Calculated properties

alpha-Al2O3 (R-3c, no. 167), Zn_{Al}–Ge_{Al}, charge-state-specific ground-state geometry by r²SCAN (remark: not checked against measurements) -> lowest eigenvalue of the elastic dipole tensor in charge state 0 (positive for lattice expansion) 8.4 eV, intermediate eigenvalue of the elastic dipole tensor in charge state 0 (positive for lattice expansion) 10.8 eV, P_1 in the 0 charge state (elastic dipole principal values ordered P_1 ≥ P_2 ≥ P_3, positive for dilatation of the crystal) 10.8 eV
monoclinic HfO2 (P21/c), Ba on Hf's site next to Ta on Hf's site, in its lowest form at each charge by r²SCAN (remark: not checked against measurements) -> minimum eigenvalue of the elastic dipole tensor P(q = -1), electron chemical potential at the VBM (positive for a defect that expands the host) 13.2 eV, intermediate principal double-force moment of the defect (elastic dipole, positive = expansive), charge -1, Fermi level at the top of the valence band 23.0 eV, P_max(q = -1, E_F = E_VBM), largest eigenvalue of the elastic dipole tensor (positive = expansion) 32.6 eV